Simulation summary

calcium sulphite in Ama2, #40 by r²SCAN -> electron occupation of the 3p subshell per sulfur atom 2.1, normalized first moment of the occupied S 3p projected density of states about the VBM -5.45 eV, electron occupation of the 2p subshell per oxygen atom 5.0, normalized first moment of the occupied O 2p projected density of states about the VBM -3.64 eV
B6 Ba7 In1 O18 in R-3, #148 by r²SCAN -> electron occupation of the 2p subshell per boron atom 1.1, centroid of the occupied B 2p PDOS (E$_{F}$ = 0) -3.88 eV, electron occupation of the 2p subshell per oxygen atom 5.1, centroid of the occupied O 2p PDOS (E$_{F}$ = 0) -2.34 eV
delafossite LaCuO$_{2}$ by r²SCAN -> electron occupation of the 5d subshell per lanthanum atom 1.2, normalized first moment of the occupied La 5d projected density of states about the VBM -3.13 eV, electron occupation of the 4f subshell per lanthanum atom 0.2, normalized first moment of the occupied La 4f projected density of states about the VBM -2.06 eV, electron occupation of the 3d subshell per copper atom 9.5, normalized first moment of the occupied Cu 3d projected density of states about the VBM -1.04 eV
Ag4 La3 Zn4 in Immm, #71 by r²SCAN -> electron occupation of the 3d subshell per zinc atom 9.9, centroid of the occupied Zn 3d PDOS (E$_{F}$ = 0) -7.45 eV
B5 O10 Tb1 Zn1 in P2$_{1}$/c, #14 by r²SCAN -> electron occupation of the 5d subshell per terbium atom 1.1, normalized first moment of the occupied Tb 5d projected density of states about the VBM -2.97 eV, electron occupation of the 3d subshell per zinc atom 10, normalized first moment of the occupied Zn 3d projected density of states about the VBM -3.91 eV, electron occupation of the 2p subshell per boron atom 1.1, normalized first moment of the occupied B 2p projected density of states about the VBM -5.26 eV
Sr2ScWO6 in R-3 by r²SCAN+U -> electron occupation of the 3d subshell per scandium atom 1.3, normalized first moment of the occupied Sc 3d projected density of states about the VBM -4.95 eV, electron occupation of the 5d subshell per tungsten atom 3.2, normalized first moment of the occupied W 5d projected density of states about the VBM -5.63 eV, electron occupation of the 2p subshell per oxygen atom 5.1, normalized first moment of the occupied O 2p projected density of states about the VBM -4.42 eV
K2 Se3 Ti1 in C2/c, #15 by r²SCAN+rVV10 -> electron occupation of the 3p subshell per potassium atom 6.0, normalized first moment of the occupied K 3p projected density of states about the VBM -13.65 eV, electron occupation of the 3d subshell per titanium atom 2.7, normalized first moment of the occupied Ti 3d projected density of states about the VBM -2.18 eV, electron occupation of the 4p subshell per selenium atom 4.9, normalized first moment of the occupied Se 4p projected density of states about the VBM -1.92 eV
Ir2 Se4 Zn1 in Fd-3m, #227 by r²SCAN -> electron occupation of the 3d subshell per zinc atom 10, normalized first moment of the occupied Zn 3d projected density of states about the VBM -7.32 eV, electron occupation of the 5d subshell per iridium atom 7.7, normalized first moment of the occupied Ir 5d projected density of states about the VBM -2.57 eV, electron occupation of the 4p subshell per selenium atom 4.5, normalized first moment of the occupied Se 4p projected density of states about the VBM -3.86 eV
Pr1 Sn1 Zn1 in P6$_{3}$/mmc, #194 by r²SCAN -> electron occupation of the 5d subshell per praseodymium atom 2.4, centroid of the occupied Pr 5d PDOS (E$_{F}$ = 0) -2.18 eV, electron occupation of the 3d subshell per zinc atom 9.9, centroid of the occupied Zn 3d PDOS (E$_{F}$ = 0) -7.66 eV, electron occupation of the 5s subshell per tin atom 1.4, centroid of the occupied Sn 5s PDOS (E$_{F}$ = 0) -7.74 eV
Pd4 Pt1 Ta2 in C2/m, #12 by r²SCAN -> electron occupation of the 5d subshell per tantalum atom 3.8, centroid of the occupied Ta 5d PDOS (E$_{F}$ = 0) -3.28 eV, electron occupation of the 4d subshell per palladium atom 9.2, centroid of the occupied Pd 4d PDOS (E$_{F}$ = 0) -3.71 eV, electron occupation of the 5d subshell per platinum atom 8.9, centroid of the occupied Pt 5d PDOS (E$_{F}$ = 0) -4.08 eV
K2 O6 Pa1 Pt1 in Fm-3m, #225 by r²SCAN -> electron occupation of the 5f subshell per protactinium atom 1.6, centroid of the occupied Pa 5f PDOS (E$_{F}$ = 0) -2.22 eV, electron occupation of the 2p subshell per oxygen atom 4.8, centroid of the occupied O 2p PDOS (E$_{F}$ = 0) -2.55 eV
PdSbSe3 in P21/m by r²SCAN+rVV10 -> electron occupation of the 4d subshell per palladium atom 8.9, centroid of the occupied Pd 4d PDOS (E$_{F}$ = 0) -3.47 eV, electron occupation of the 5s subshell per antimony atom 1.8, centroid of the occupied Sb 5s PDOS (E$_{F}$ = 0) -9.34 eV, electron occupation of the 5p subshell per antimony atom 2.6, electron occupation of the 4p subshell per selenium atom 4.3
Ca1 F8 Zn3 in Cm, #8 by r²SCAN -> electron occupation of the 3d subshell per zinc atom 10, normalized first moment of the occupied Zn 3d projected density of states about the VBM -3.06 eV, electron occupation of the 2p subshell per fluorine atom 5.8, normalized first moment of the occupied F 2p projected density of states about the VBM -2.73 eV
Ga3 V12 Zn1 in Pmmm, #47 by r²SCAN -> electron occupation of the 4p subshell per gallium atom 2.7, centroid of the occupied Ga 4p PDOS (E$_{F}$ = 0) -2.92 eV
NiIrZnIn in F-43m by r²SCAN -> electron occupation of the 5s subshell per indium atom 1.2, centroid of the occupied In 5s PDOS (E$_{F}$ = 0) -7.11 eV, electron occupation of the 5p subshell per indium atom 2.6, centroid of the occupied In 5p PDOS (E$_{F}$ = 0) -4.35 eV
Mn2Ni4Zn3 in P-3m1 by r²SCAN -> electron occupation of the 3d subshell per manganese atom 5.7, centroid of the occupied Mn 3d PDOS (E$_{F}$ = 0) -2.84 eV, electron occupation of the 3d subshell per nickel atom 9.0, centroid of the occupied Ni 3d PDOS (E$_{F}$ = 0) -2.10 eV, electron occupation of the 3d subshell per zinc atom 10, centroid of the occupied Zn 3d PDOS (E$_{F}$ = 0) -7.48 eV